DFT results

transition-state theory on HSE06-D3(BJ)//r²SCAN+rVV10 run on methylated amorphous SiO2 with 2.8 × 10¹⁴ Si-CH3/cm² and 1.4 × 10¹⁴ OH/cm² (SiOCH model), MoO2Cl2 adsorbed on a full inhibitor layer of acetylacetone (enol) (bound by Hacac + OH* → C5H7O2* + H2O; 0.7 per nm²), surface cell area 1.45 nm², p = 10 Pa (remark: not checked against measurements; one patch of a glass that a learned potential made; the slab may have a lower form; with estimated vibrations) finished: log10 θ_mol,eq (fractional, non-reactive) at 400 °C = -8.4